Computed values

With ωB97M-V//ωB97X-D3(BJ), we obtain for the gas-phase dissociation ScCl3(NCMe)⁻ → ScCl3⁻ + MeCN (NCMe: acetonitrile) (remark: not checked against measurements) a fragmentation energy at 0 K of 0.76 eV.
Calculations on an O atom (neighbours In at 2.10 Å (which has 6 O), In at 2.19 Å (6 O), In at 2.19 Å (6 O)) in amorphous In2O3 (defect-free, quenched sample 4, 1 eV broadening, energy scale calibrated to ZnO's measured peak) with r2SCAN with a full core hole (remark: not checked against measurements; a learned potential made the glass) yield a peak absorption cross section at the oxygen K edge (1st peak out of 5) of 0.98 Mb, an O K-edge absorption cross section at the 2nd of 5 peaks of 0.65 Mb, an O K-edge absorption cross section at the 3rd of 5 peaks of 0.85 Mb, a cross section at the 4th of 5 maxima in the O K-edge XANES of 0.37 Mb and a cross section at the 5th of 5 maxima in the O K-edge XANES of 0.44 Mb.
Calculations on ZrO2:B (Pca2₁, 12.5% cation-site substitution, 3.12% of O sites vacant for charge balance) (stress-free, one quasi-random Zr28B4O62 cell, single domain, axis 1 the long one and 3 along the polarization as counted from fluorite) with GGA-PBEsol (remark: not checked against measurements; the polar phase is strongly distorted) yield a stiffness coefficient C11 of 284 GPa, a stiffness coefficient C22 of 283 GPa, a stiffness coefficient C33 of 328 GPa, a stiffness coefficient C23 of 96 GPa, a stiffness coefficient C13 of 96 GPa and a stiffness coefficient C12 of 95 GPa.
With optB88-vdW//rev-vdW-DF2, we obtain for AlH2Cl adsorbed on the (110) facet of Al3Ta with Al as the terminating layer (remark: the same calculation in rev-vdW-DF2 missed its lab check on binding energies) a ΔG_ads (harmonic approximation, 200 °C, 10 Pa) of -0.75 eV, a ΔG_ads (harmonic approximation, 300 °C, 10 Pa) of -0.49 eV and a ΔG_ads (harmonic approximation, 400 °C, 10 Pa) of -0.23 eV.
With DD-PBE0 on HSE06 geometries, we obtain for interstitial Au in monoclinic HfO2 [P21/c] (charge +2, spin 1/2, about Ci symmetry, nucleus: Hf with 7 O at 2.04 to 2.22 Å, 2.99 Å from the atom with the most spin, mean of 2 alike) (remark: this charge is never the stable one) a N↑ − N↓ in the atom's Voronoi cell of -0.005 electrons.
With r²SCAN, we obtain for an O atom (bonded to 1 In and 3 Zn; 2.53 Å from the defect) at interstitial H (charge -1; as H on metal; nearest metals Zn at 1.6 Å, In at 1.9 Å, Zn at 2.4 Å, Zn at 2.7 Å and In at 2.8 Å) in amorphous indium-zinc oxide (1:1 In:Zn) (remark: not checked against measurements; a learned potential made the glass; usually not the lowest form at this charge; without the cell's charged background, about 0.2 eV higher per unit of positive charge; with the core hole its sign may differ) an O 1s XPS binding energy shift (initial-state approximation) referenced to the mean of all O sites in the defect-free film of 0.21 eV and a ΔE_B(O 1s, initial state) with respect to the same site in the defect-free cell of 0.07 eV.
With BEEF-vdW on rev-vdW-DF2 geometries, we obtain for an ordered monolayer of the alcohol C4H10O (R-OH → RO* + H*, R = butyl, H* on a surface anion) on anatase-type TiO2 with a clean exposed (101) plane (5.17 molecules per nm², 2 per cell) (remark: not checked against measurements; protons moved, so the layer isn't quite the equation's product) a reaction energy per molecule relative to the uncoated surface and gas-phase molecules (negative = favorable) of -0.83 eV.
Calculations on one N atom replacing one O atom in a-InGaZnO4 at a reduced density of 5.24 g/cm³ (at an O site originally bonded to Zn at 1.86 Å, Zn at 1.89 Å, In at 2.05 Å, Fermi level at the conduction band minimum, against ½N2 and ½O2) with DD-PBE0 (remark: a learned potential made the glass; not checked against measurements, and a related check on crystals missed; one site in one model) yield a formation energy of the defect in the +1 charge state of 6.32 eV and a formation energy of the defect in the -1 charge state of 3.30 eV.
With PBEsol + Landauer transport, we obtain for the Σ25 (430)[001] symmetric tilt grain boundary in bcc Mo (remark: the same calculation in r2SCAN missed its lab check) a resistance–area product (RA) of 0.542 fΩ m², a mean electron reflection probability of 39.8 % and a Landauer conductance per unit cross-sectional area of 0.7338 ×10¹⁵ S/m².
With ωB97M-V//ωB97X-D3(BJ), we obtain for the electron-attachment-induced fragmentation of vapor-phase RuOI into RuO⁻ and neutral I (remark: not checked against measurements; a ground state's spin is unsure) a thermochemical threshold at 0 K of 1.14 eV.
With transition-state theory with Eckart tunneling on r2SCAN-D4//ωB97X-D3(BJ), we obtain for Ir(CH2CHCH2)(CO)3 + HCl → IrH(CH2CHCH2)Cl(CO)3 (gas phase, oxidative addition) (remark: the same calculation in ωB97M-V missed its lab check on rates; may be far slower at low pressure) a common logarithm of the high-pressure limiting rate coefficient in cm³ molecule⁻¹ s⁻¹ at 100 °C of -25.0, a common logarithm of the high-pressure limiting rate coefficient in cm³ molecule⁻¹ s⁻¹ at 200 °C of -22.4, a common logarithm of the high-pressure limiting rate coefficient in cm³ molecule⁻¹ s⁻¹ at 300 °C of -20.6 and a common logarithm of the high-pressure limiting rate coefficient in cm³ molecule⁻¹ s⁻¹ at 400 °C of -19.4.
Calculations on the gas-phase dissociation IrCp(C2H4)2⁺ → IrCp(C2H4) + C2H4⁺ with ωB97M-V//ωB97X-D3(BJ) (remark: not checked against measurements) yield a fragmentation energy at 0 K of 5.37 eV.
Calculations on an adatom of Au on free-standing monolayer MoS2 (2H) under 2% biaxial compression with HSE (remark: such sites, shapes and spins missed their lab check) yield a Δz of Au above the outermost atomic plane (q = 0) of 2.38 angstrom, a net Bader charge of Au in the 0 charge state of -0.05 e, a M_tot (spin only, q = -1) of 0.0 Bohr magnetons, a d_min(Au–S) in charge state -1 of 2.81 angstrom, a Δz of Au above the outermost atomic plane (q = -1) of 2.21 angstrom and a net Bader charge of Au in the -1 charge state of -0.28 e.
With HSE06 on r2SCAN geometries, we obtain for an O atom (bonded to 4 Zn; 3.48 Å from the defect) at interstitial H (charge +1; as a hydroxyl; nearest metals Zn at 2.4 Å, Zn at 2.4 Å, Zn at 2.4 Å, Zn at 2.5 Å and Zn at 2.5 Å) in amorphous indium-zinc oxide (1:5 In:Zn) (remark: such values missed their lab check; a learned potential made the glass; the sign means little, as η is near 1) a C_Q (e²qQ/h) of ¹⁷O of 1.47 MHz.
Calculations on gaseous Ir(SiH3)(CO)4 (name: tetracarbonyl(silyl)iridium) with ωB97X-D3(BJ) yield a maximum C–Ir–Si valence angle of 180 °.
Calculations on the gas-phase addition VOCl3 + H2O → V(OH)2Cl3 with transition-state theory with Eckart tunneling on PW6B95-D3(BJ)//ωB97X-D3(BJ) (remark: not checked against measurements; may be far slower at low pressure) yield a common logarithm of the high-pressure limiting rate coefficient in cm³ molecule⁻¹ s⁻¹ at 100 °C of -31.7, a common logarithm of the high-pressure limiting rate coefficient in cm³ molecule⁻¹ s⁻¹ at 200 °C of -27.9, a common logarithm of the high-pressure limiting rate coefficient in cm³ molecule⁻¹ s⁻¹ at 300 °C of -25.4 and a common logarithm of the high-pressure limiting rate coefficient in cm³ molecule⁻¹ s⁻¹ at 400 °C of -23.6.